First-principles data

## sinoite (Si2N2O), B replacing Si, in its lowest form at each charge
r2SCAN meta-GGA results
remark: the supercell may bias an open shell's anisotropy; not checked against measurements
P_min (q = +1, E_F at VBM), lowest principal value of the elastic dipole tensor P_ij (P > 0 for expansion): -12.8 eV
middle principal elastic dipole moment at charge +1, Fermi level at VBM (sign convention: positive expands the crystal): -9.6 eV
highest elastic dipole principal value for the defect with charge +1, Fermi level at the top of the valence band (expansion positive): -6.5 eV